Compound, Case, Functional, Remark, Result
amorphous WO₃ with 4.1 OH/nm² (model of the native oxide on W), "reaction [C2H3O2]* + HfCl4 → Cl* + [C2H3O2]HfCl3 at a full inhibitor layer of acetic acid (bound by AcOH + OH* → C2H3O2* + H2O; 3.4 per nm²), less one molecule per cell,, A = 1.46 nm² per cell", rev-vdW-DF2//r²SCAN+rVV10, not checked against measurements; in the adsorbed product the ligand only bridges to the surface; one patch of a glass that a learned potential made, reaction energy from the separated reactants to the adsorbed products -0.12 eV
"loss of one Cl atom from adsorbed IrCl(CO) to the Ir(111) surface, leaving Ir(CO)* and Cl*", -, RPBE//rev-vdW-DF2, this method puts whole depositions too far uphill, ΔE_rxn (species adsorbed separately) 0.41 eV
"loss of one O atom from adsorbed CF₃C(O)₂CHC(O)CF(O)O to the Cu(111) surface, leaving CF₃C(O)₂CHC(O)CFO* and O*", -, rev-vdW-DF2, not checked against measurements, ΔE_rxn (species adsorbed separately) -0.56 eV
"loss of one O atom from adsorbed N₂O to the Ru(0001) surface, leaving N₂* and O*", -, r²SCAN+rVV10//rev-vdW-DF2, not checked against measurements, ΔE_rxn (species adsorbed separately) -2.99 eV
amorphous Al2O3 with 7.2 OH per nm², "reaction [C4H12NSi]* + Mo(cht)(CO)3 → [C4H12NSi]Mo(cht)(CO)2* + CO (Mo(cht)(CO)3 = tricarbonyl(cycloheptatriene)molybdenum) at a full inhibitor layer of bis(dimethylamino)dimethylsilane (bound by SiMe2(NMe2)2 + H* → SiC4H12N* + C2H7N; 1.8 per nm²), less one molecule per cell,, 1.11 nm² cell", HSE06-D3(BJ)//r²SCAN+rVV10, not checked against measurements; one patch of a glass that a learned potential made; the slab has a lower form, "reaction energy to the fully separated products, referenced to the separated reactants 0.58 eV"
(2×1)-reconstructed Si₀.₅Ge₀.₅(100) surface with each dimer atom terminated by one hydrogen atom, "etch step (*Ge)2(*GeH)SiH + H(g) → (*Ge)(*GeH)SiH2 + *Ge• (H• breaking the Si-Ge back bond, from the Si side), at a site with one Si that starts bonded to H at 1.49, Ge at 2.38, Ge at 2.39 and Ge at 2.45 Å, whose 2.39 Å bond breaks, 1.22 nm² cell", r²SCAN+rVV10, not checked against measurements; one random arrangement of the alloy, E(product) − E(separated reactants) -1.20 eV
the reaction SiHF3* → SiHF2* + F* on Si-terminated CoSi2(111), -, r²SCAN+rVV10//rev-vdW-DF2, not checked against measurements, ΔE_rxn (species adsorbed separately) -0.43 eV
amorphous Si₃N₄ with surface densities of 4.3 NH₂ and 4.3 NH per nm², "reaction N-H* + APTES → N-Si(OEt)2(C3H8N)* + EtOH (APTES = (3-aminopropyl)triethoxysilane), A = 1.16 nm² per cell", r²SCAN+rVV10, not checked against measurements; its edge-sharing tetrahedra may be unusually reactive; one patch of a glass that a learned potential made; the slab has a lower form, "reaction energy from the separated reactants to the adsorbed products -0.57 eV; reaction energy to the fully separated products, referenced to the separated reactants 0.10 eV; reaction energy between isolated reactants and isolated products, surface annealed -0.16 eV; by-product desorption energy 0.67 eV"
TiN(100) (clean surface), "reaction [CH3O]* + Mo(NtBu)2(NMe2)2 → NMe2* + [CH3O]Mo(NtBu)2(NMe2) (Mo(NtBu)2(NMe2)2 = bis(tert-butylimido)bis(dimethylamido)molybdenum) at a full inhibitor layer of trimethoxy(propyl)silane (bound by Si(nPr)(OMe)3 → SiC5H13O2* + CH3O*; 1.7 per nm²), less one molecule per cell,, A = 1.78 nm² per cell", rev-vdW-DF2//r²SCAN+rVV10, not checked against measurements; in the adsorbed product the ligand only bridges to the surface, reaction energy from the separated reactants to the adsorbed products -0.09 eV
the reaction N(CH3)3* + O* → CH3N(CH2)CH3* + OH* on Mo(110), -, rev-vdW-DF2, not checked against measurements, ΔE_rxn (species adsorbed separately) 0.37 eV
the reaction AlH(CH3)I* → AlHI* + CH3* on Al-terminated γ-TiAl(110), -, r²SCAN+rVV10//rev-vdW-DF2, this method puts whole depositions too far uphill; the slab's lower magnetic state isn't used, ΔE_rxn (species adsorbed separately) 0.41 eV
amorphous HfO₂ surface with an OH density of 6.7 nm⁻², "reaction O-H* + HfCp2Me2 → O-Hf(C5H5)2Me* + CH4 (HfCp2Me2 = bis(cyclopentadienyl)dimethylhafnium) at a full inhibitor layer of butanethiol (bound by BuSH + OH* → C4H9S* + H2O; 3.3 per nm²), A = 1.19 nm² per cell", rev-vdW-DF2//r²SCAN+rVV10, "not checked against measurements; a surface atom is drawn up, over an unknown barrier; one patch of a glass that a learned potential made; the separated products may be too high", "reaction energy to the fully separated products, referenced to the separated reactants -0.63 eV"
"loss of one O atom from adsorbed WO₂I₂ to the W(110) surface, leaving WOI₂* and O*", -, r²SCAN+rVV10//rev-vdW-DF2, this method puts whole depositions too far uphill, ΔE_rxn (species adsorbed separately) -0.41 eV
"Si(100)-(2×1), with one H on each dimer atom", "reaction Si-H* + MoO2Cl2 → Si-Cl* + MoHO2Cl at a full inhibitor layer of butylphosphonic acid (bound by BuPO3H2 + H* → PC4H10O3* + H2; 5.1 per nm²), 1.18 nm² cell", HSE06-D3(BJ)//r²SCAN+rVV10, not checked against measurements, "reaction energy to the fully separated products, referenced to the separated reactants 1.26 eV"
hydroxylated m-ZrO₂(1̄11) with 4.5 bridging OH/nm², "reaction O-H* + MoO2Cl2 → O-MoO2Cl* + HCl at a full inhibitor layer of butanal (bound by butanal + H* → C4H9O*; 3.0 per nm²), less one molecule per cell,, A = 1.33 nm² per cell", HSE06-D3(BJ)//r²SCAN+rVV10, not checked against measurements; other bonds change too, "reaction energy to the fully separated products, referenced to the separated reactants -0.95 eV"
"methyl-terminated amorphous SiO₂ with residual OH (2.8 Si-CH₃ and 1.4 OH per nm²), a model of SiOCH", "reaction OH* + BuPO3H2 → O2P(OH)Bu* + H2O (BuPO3H2 = butylphosphonic acid), A = 1.45 nm² per cell", r²SCAN+rVV10, not checked against measurements; one patch of a glass that a learned potential made; the slab may have a lower form, "reaction energy from the separated reactants to the adsorbed products -0.85 eV; reaction energy to the fully separated products, referenced to the separated reactants -0.32 eV; reaction energy between isolated reactants and isolated products, surface annealed -0.48 eV; by-product desorption energy 0.53 eV"
Si(001)-(2×1):Cl at an in-plane strain of +3.0%, "reaction C (second layer) + Si (top layer) → C (top layer) + Si (second layer) (direct exchange between the top two layers; the two bonded atoms swap places directly, with no adatom or vacancy to help), A = 2.51 nm² per surface cell", RPBE//r²SCAN+rVV10, not checked against measurements, ΔE_rxn 1.07 eV
Al(CH₃CH(CH₂)CH₃)Cl* → Al(CH₃CH(CH₂)CH₃)* + Cl* on Al-terminated Al₃Ta(110), -, r²SCAN+rVV10//rev-vdW-DF2, this method puts whole depositions too far uphill, ΔE_rxn (species adsorbed separately) 0.50 eV
"SiCl₃OCH(CH₃)₂(ads) → SiCl₂OCH(CH₃)₂(ads) + Cl(ads) on C54-TiSi₂(131) (Si/Ti termination, a < b < c)", -, r²SCAN+rVV10//rev-vdW-DF2, not checked against measurements, ΔE_rxn (species adsorbed separately) -2.24 eV
MoOBr₃(ad) → MoOBr₂(ad) + Br(ad) on β-Mo₂N(001) (Mo/N-terminated), -, RPBE//rev-vdW-DF2, this method puts whole depositions too far uphill, ΔE_rxn (species adsorbed separately) 0.13 eV
dissociation of adsorbed Nb(CH₂)(CH₃)₂Cl₂ into adsorbed Nb(CH₃)₂Cl₂ and CH₂ on the Si-terminated NbSi₂(101̄2) surface, -, rev-vdW-DF2, this method puts whole depositions too far uphill; a bond is so stretched that an adsorbate may be little more than its pieces; the surface itself rearranges, ΔE_rxn (species adsorbed separately) -0.67 eV
amorphous phase of Hf₂Si₂O₅N₂, "reaction Hf-N + NH3 → Hf-NH2 + H-N of one molecule with one Hf-N bond, at one Hf–N bond taken as typical, 2 Å long and at 100° and 139° to the leaving atom's other bonds, attacked Hf coordinated to 5 O and 1 N, leaving N to 2 Si and 1 Hf", r²SCAN+rVV10, this method missed its lab check on reaction energies; a learned potential made the glass; other bonds change too; the search is unsure in glasses with a metal; the attacked bond doesn't fully break, "ΔE_rxn (vs. free molecule + empty glass, negative = favourable) 0.26 eV"
elementary step IrH(PF₃)* → IrH* + PF₃* on Si-terminated IrSi(011) (b < a < c setting), -, r²SCAN+rVV10//rev-vdW-DF2, this method puts whole depositions too far uphill, ΔE_rxn (species adsorbed separately) 1.12 eV
the reaction ScI2* → ScI* + I* on Al/Sc-terminated Al3Sc(111), -, optB88-vdW//rev-vdW-DF2, this method puts whole depositions too far uphill, ΔE_rxn (species adsorbed separately) 0.82 eV
Cu₂O(100) slab with 5.6 bridge-bonded OH per nm² (native Cu oxide model), "reaction C2H5O* + H2 → EtOH + H* at a full inhibitor layer of ethanol (bound by EtOH + OH* → C2H5O* + H2O; 5.6 per nm²), A = 1.43 nm² per cell", HSE06-D3(BJ)//r²SCAN+rVV10, r2SCAN+rVV10 missed its lab check on layers' densities and losses; the gaseous product is hardly bound there, reaction energy from the separated reactants to the adsorbed products 0.63 eV
the reaction O3* → O2* + O* on Rh(111) precovered with 6.0 Cl per nm², 1.01 nm² cell, optB88-vdW//rev-vdW-DF2, not checked against measurements; an adsorbed state may be short-lived; it may split as it lands, ΔE_rxn (species adsorbed separately) -2.08 eV
amorphous Ta₂O₅ surface with an OH density of 4.7 nm⁻², "reaction [C6H5N]H* + Ru(EtCp)2 → [C6H5N]Ru(EtCp)* + EtCpH (Ru(EtCp)2 = bis(ethylcyclopentadienyl)ruthenium) at a full inhibitor layer of aniline (bound by aniline + OH* → C6H6N* + H2O; 3.9 per nm²), A = 1.27 nm² per cell", optB88-vdW//r²SCAN+rVV10, not checked against measurements; one patch of a glass that a learned potential made; the separated products may be too high; the slab has a lower form, "reaction energy to the fully separated products, referenced to the separated reactants 1.97 eV"
Pt(111) with 0.9 F per nm² on its terrace, "etch step *PtF + *F → PtF2(g) (the Pt is an adatom, and takes F from the terrace), 1.07 nm² cell", r²SCAN+rVV10, not checked against measurements; its electronic state is in doubt, reaction energy to the adsorbed product in its most stable configuration found -0.13 eV
*SiHI → *SiI + *H on the Co/Si-terminated CoSi(100) facet, -, optB88-vdW//rev-vdW-DF2, not checked against measurements; a bond is so stretched that an adsorbate may be little more than its pieces, ΔE_rxn (species adsorbed separately) -0.03 eV
dissociation of CH₂OH* into CHOH* and H* on Si-terminated hexagonal MoSi₂(101̄1), -, rev-vdW-DF2, not checked against measurements; the surface itself rearranges, ΔE_rxn (species adsorbed separately) 0.09 eV
hydrogenated amorphous silicon carbon nitride (SiCN:H) with 39 at.% H (model composition Si₃₆N₂₂C₂₈H₅₄), "reaction Si-C + HF → Si-F + H-C of one molecule with one Si-C bond, for a single 1.89 Å bond selected for a low-lying final state, target Si attached to 1 H, 1 N and 2 C, leaving C to 1 H and 3 Si at 90°, 110° and 146° to the bond", r²SCAN+rVV10, this method missed its lab check on reaction energies; the glass is a bond-switching model, "ΔE_rxn (vs. free molecule + empty glass, negative = favourable) -2.65 eV"
clean (101̄0) facet of GaN, "etch step HBr(g) → Br (on 1 Ga) + H (on 1 N) (HBr splitting its H-Br bond, starting over Ga and N), simulation cell of 0.99 nm²", rev-vdW-DF2//r²SCAN+rVV10, not checked against measurements, E(product) − E(separated reactants) -3.04 eV